Al₂O₃(0001) (α phase, hydroxylated, terminal OH: 5.1 nm⁻², bridging OH: 5.1 nm⁻²), surface O atom (bonded to 2 H and Al; donating an H bond to O; 0.2 Å below the adsorbate-free surface's top heavy atom) beside intact adsorbed HfCl4, surface coverage 0.73 nm⁻²
functional: r²SCAN+rVV10
remark: a bond of the surface opens
d_min(O–H): 0.96 angstrom
longest O–H bond: 1.03 angstrom
oxygen–aluminum bond length: 1.85 angstrom
hydrogen-bond distance from the donated H to the O acceptor: 1.58 angstrom